Computed values

Formula, Symmetry, Case, Functional, Remark, Result
CdSe, P63mc, "wurtzite structure, in shear on (10-10) along [-12-10], other stresses relaxed", GGA-PBEsol, -, Cauchy shear stress at 21% shear strain 2.12 GPa; Cauchy shear stress at 24.5% shear strain 2.20 GPa; Cauchy shear stress at 28% shear strain 2.23 GPa; Cauchy shear stress at 31.5% shear strain 2.16 GPa
amorphous In-Ga-Zn-O (In:Ga:Zn = 2:1:2), -, "Zn atom (bonded to 4 O; 3.57 Å from the defect) at an O vacancy (charge 0; the missing O was bonded to 1 Ga and 3 Zn; nearest metals Zn at 1.2 Å, Ga at 1.9 Å, Zn at 2.3 Å, Zn at 2.6 Å and Zn at 3.6 Å)", LAK on r2SCAN geometries, "such values missed their lab check; a learned potential made the glass; the sign means little, as η is near 1", C_Q(⁶⁷Zn) -22.8 MHz
low-density a-InGaZnO4 (ρ = 5.24 g/cm³), -, "O vacancy holding one H (charge 0; as H on metal; the missing O was bonded to 1 In and 2 Zn; nearest metals Zn at 1.6 Å, Zn at 2.0 Å, In at 2.1 Å, Zn at 3.8 Å and In at 4.0 Å)", r²SCAN, not checked against measurements; a learned potential made the glass; it may ionize in a larger cell; this form is never the stable one in HSE06, "root-mean-square width of the entire electron spin resonance spectrum arising from indium, gallium and hydrogen hyperfine interactions 672.6 mT; RMS field spread σ_B of the whole In, Ga and H EPR hyperfine pattern about its center of gravity (largest single-nucleus contribution excluded) 36.3 mT; PR_spin (fraction of cell, ≈170 atoms) 0.034"
"Y- and Ta-codoped o-HfO2 (Pca2₁), Y at 6.25% and Ta at 6.25% of the cation sublattice", -, "polar-phase (001) in-plane lattice, ε_∥ = 0%, this phase in its lowest-energy epitaxial orientation, single quasirandom Hf28Y2Ta2O64 supercell", r2SCAN+rVV10, -, CN_eff(Y) 6.8; average bond distance of Y to its bonded neighbors 2.256 angstrom; CN_eff(Hf) 6.8; average bond distance of Hf to its bonded neighbors 2.132 angstrom; CN_eff(Ta) 6.6; average bond distance of Ta to its bonded neighbors 2.046 angstrom
the reaction TaNBr4* → TaBr4* + N* on N-terminated ε-TaN(10-11), -, -, RPBE//rev-vdW-DF2, "a lower path, on which other bonds change too, may exist", activation energy (E_a) relative to the adsorbed reactant state 2.32 eV
Si–N bond cleavage in Si(NHSiH3)2(NH2)-NH2 (a silicon nitride cluster model) by HF2⁻ with NH4⁺ in aqueous solution, -, "explicit solvation by 3 extra waters, 1 molar etchant in preassociated form, associative channel", ωB97M-V/C-PCM//B3LYP-D4, this method missed its lab check, "G(reactant complex) − G(separated reactants) at 25 °C 21.1 kJ mol⁻¹; Gibbs free energy of the first transition state (Si-F bond formation) relative to the separated reactants at 25 °C 41.5 kJ mol⁻¹; relative Gibbs energy of the intermediate adduct (25 °C, separated reactants taken as zero) -16.1 kJ mol⁻¹; G(TS2) − G(separated reactants) for the Si–N bond-breaking step at 25 °C -2.8 kJ mol⁻¹; Gibbs free energy of the product complex relative to the separated reactants at 25 °C -74.4 kJ mol⁻¹"
CpH adsorbed on Ni-terminated δ-Ni2Si(100) (axes b < a < c) precovered with 15.3 Si per nm², -, supercell area of 1.05 nm², r2SCAN+rVV10//rev-vdW-DF2, the same calculation in rev-vdW-DF2 missed its lab check on clean surfaces, adsorption energy ΔE_ads (exothermic negative) -1.55 eV; adsorption energy relative to that on the clean surface (positive = destabilized) 0.86 eV
"one Ta adatom on 4% biaxially tensile-strained free-standing monolayer 1H-MoS2 with two S vacancies, one on each face, as near as they can be", -, -, RPBE on r2SCAN+rVV10 geometries, the same calculation in r2SCAN+rVV10 missed its lab check, "depth of the deepest binding site below the free-atom energy (positive if bound) 6.30 eV; energy at the top of the pass-through barrier, relative to the atom far from the sheet -4.34 eV; energy of the most strongly bound site measured from the adatom state on the pristine sheet -3.48 eV; energy change from an adatom on the pristine sheet to the transition state for crossing the sheet -1.52 eV"